Calculated properties

| crystal | symmetry | functional | net magnetic moment μ [μB/atom] |
|---|---|---|---|
| Ta2VRu | Fm-3m, No. 225 | DFT (r2SCAN) | 0.21 |